First-principles data

When the (010) Sc3CoCu2 surface [Cmmm, orthorhombic] (d_slab = 6.7 Å) is calculated with hybrid DFT (HSE06), the work function Φ is 3.63 eV.